Calculated properties

Calculations on FeB-type lanthanum monosilicide with r2SCAN+rVV10 (remark: doubtful: it includes the strain energy of another functional's geometry) yield a formation energy of -0.82 eV per atom. In experiments on it, the formation enthalpy is -130 kJ/mol, or -0.65 eV/atom (298 K).

Calculations on tetragonal Ni-Cu-Al compound NiCuAl3 (I4mm) with LDA (remark: doubtful: it includes the strain energy of another functional's geometry) yield a formation energy of -0.31 eV per atom.

With PW91, we obtain for In2NS (R-3m) a formation energy of -0.08 eV per atom.

With PET-OMat-S (machine-learned potential), we obtain for tetragonal Pt-Ag-Li-In compound Pt4AgLiIn2 (P4/mmm) a formation energy of -0.45 eV per atom.

Calculations on tetragonal In2ZnSiO6 (P4/mmm) with r²SCAN yield a formation energy of -1.48 eV per atom.

Calculations on TaCoAl10 (R-3) with PET-OMat-S (machine-learned potential) yield a formation energy of -0.13 eV per atom.

With SCAN, we obtain for orthorhombic nickel tin bismuth antimonide Ni6Sn2BiSb (Pmm2) (remark: doubtful: it includes the strain energy of another functional's geometry) a formation energy of -0.04 eV per atom.

Calculations on rhombohedral TaMoCSi (R3m) with GGA-PBEsol yield a formation energy of -0.29 eV per atom.

Calculations on ZrPtS4 (P2/m) with LDA (remark: doubtful: it includes the strain energy of another functional's geometry) yield a formation energy of -1.11 eV per atom.

Calculations on Ag2Hg (P6/mmm) with r²SCAN (remark: doubtful: it includes the strain energy of another functional's geometry) yield a formation energy of 0.09 eV per atom.

Calculations on monoclinic Fe-Mn-Pt-Ni compound Fe3MnPt3Ni (P2/m) with revTPSS (remark: doubtful: it includes the strain energy of another functional's geometry) yield a formation energy of -0.19 eV per atom.

Calculations on Sr2LaTaO6 (P4/mmm) with PW91 yield a formation energy of -2.88 eV per atom.

With GGA-PBE, we obtain for trigonal magnesium cadmium selenide MgCdSe2 (P3m1) a formation energy of -0.94 eV per atom.

Calculations on rhombohedral Zn3GeO4 (R3m) with GGA-PBE (remark: doubtful: it includes the strain energy of another functional's geometry) yield a formation energy of -1.26 eV per atom.

With LDA, we obtain for tetragonal La-Cd compound LaCd4 (I4/mmm) a formation energy of -0.27 eV per atom.

With LDA, we obtain for hexagonal NiBNP (P-6m2) a formation energy of 0.37 eV per atom.

With GGA-PBEsol, we obtain for PdCuAl4 (P4/mmm) (remark: doubtful: it includes the strain energy of another functional's geometry) a formation energy of -0.26 eV per atom.

Calculations on trigonal lead zinc iodide Pb2ZnI6 (P3m1) with SevenNet-l3i5+D3(BJ) (machine-learned potential) yield a formation energy of -0.84 eV per atom.

Calculations on Cd2Zn2S3Se (Pm) with GGA-PBEsol (remark: doubtful: it includes the strain energy of another functional's geometry) yield a formation energy of -0.65 eV per atom.

With PBE+U, we obtain for VAl2O4F (P32) a formation energy of -2.94 eV per atom.

With PBE+D3, we obtain for tetragonal tin zinc oxide SnZnO2 (P4mm) (remark: doubtful: it includes the strain energy of another functional's geometry) a formation energy of -1.14 eV per atom.

With rev-vdW-DF2, we obtain for WMo3Te8 (Pmm2) a formation energy of -0.17 eV per atom.

Calculations on rhombohedral gallium aluminum sulfide GaAlS3 (R-3c) with MACE-MPA-0 (machine-learned potential) yield a formation energy of -0.69 eV per atom.

Calculations on CrNbVN3 (P-62m) with PET-OMat-S (machine-learned potential) yield a formation energy of -0.85 eV per atom.